DFT results

Formula, Symmetry, Case, Method, Remark, Directionally averaged hole effective mass (harmonic mean) [m₀]
Zn₄GeSiO₈, I4̄, +1.5% uniaxial deformation along [100], DFT-PBEsol, doubtful, 3.106
Li3AsO4, Pmn21, +1.2% uniaxial strain along [001], SCAN, -, 2.943
CdVO₃, Cmmm, -, revTPSS, doubtful, 1.494
alpha-LiH₂N, I4̄, -, optB88-vdW, -, 4.257
Li₅F₃Cl₂, R3̄m, at 1.5 gigapascals, DFT (r2SCAN), -, 0.857
Ge₅SnN₈, Pm, -, vdW-DF-C09, doubtful, 1.827
Ga3Al4P4As3, Cm, on the lattice of In3Al4P4As3, DFT-PBE, -, 0.146
KNbO3, P4mm, -1.5% uniaxial strain along [110], DFT (r2SCAN), doubtful, 1.493
SrZnSi₂O₆, C2/c, -, DFT-PBEsol, doubtful, 2.518
GeSi₉, R3m, -, GFN1-xTB (tight binding), -, 0.291
Ga₂AlN₃, Cmc2₁, -2.4% isotropic strain within the (001) plane, DFT (LDA), -, 0.598
Na₃BrI₂, P4/mmm, -, DFT (LDA), -, 0.666